DFT results

According to SevenNet-0 (machine-learned potential), Hf₆In₅ [P6₃/mmc, no. 194] has an E_f of -0.13 eV atom⁻¹.

At the PBE+U level, a (001)-oriented surface of Li₂CrO₃ [C2/c, no. 15] (t_film = 9.3 Å) (remark: doubtful: it includes the strain energy of another functional's geometry) shows a specific surface energy of 1.39 J/m^2.

According to DFT (r2SCAN), a (0001)-oriented surface of C40 NbSi₂ (t_film = 10.9 Å) has a specific surface energy of 2.41 J/m^2.

According to DFT-PBE, a (010)-oriented surface of Hg₂ZnTe₃ [Imm2, no. 44] (t_film = 20.6 Å) has a computed lowest direct bandgap of 0.297 eV.

At the MACE-MPA-0 (machine-learned potential) level, NdMn₆Si₅Ge [P6mm, no. 183] shows a bulk modulus of 116 GPa.

At the DFT-PBE level, a (11-20)-oriented surface of BeGeAs₂ [R3m, no. 160] (t_film = 5.8 Å) shows an average nearest-neighbor distance ⟨d_NN⟩ of 2.297 Å, a z_max − z_min of the slab's atomic positions of 4.320 Å and a shortest interatomic distance of 2.200 Å.

At the DFT-PBEsol level, an aluminum atom occupying a gallium lattice site (6-fold site) in InGaSb₂ [Cm, no. 8] (site fraction 1/8) shows a ΔE_sub of 0.07 eV.

At the SevenNet-l3i5 (machine-learned potential) level, a neutral vacancy on the chromium sublattice in CuCr₂S₄ [I4₁/amd, no. 141] (relative to the pure elements, supercell of 28 atoms) shows a formation enthalpy of 3.76 eV.

At the PBEsol+D3(BJ) level, a neutral vacancy on the oxygen sublattice (next to 2 Mg and 4 Zn) in Mg₃Zn₂O₅ [C2/m, no. 12] (relative to the pure elements, supercell of 30 atoms) (remark: doubtful: it includes the strain energy of another functional's geometry) shows a formation enthalpy of 5.41 eV.

According to HSE06@PBE, a (11-20)-oriented surface of wurtzite MgSe (t_film = 10.5 Å) has a CBM depth below vacuum of 3.08 eV.

According to r²SCAN+SOC, a neutral Ti vacancy in Zr3TiN4 [P4/mmm] (under +0.75% of biaxial strain in the (001) plane, 32-atom cell) has an electronic density of states near the Fermi level (within about 0.4 eV) of 0.325 states/eV per atom.

At the MACE-MPA-0 (machine-learned potential) level, RbNaO₂ [Pmmn, no. 59] shows a Debye temperature from elastic constants of 255.5 K.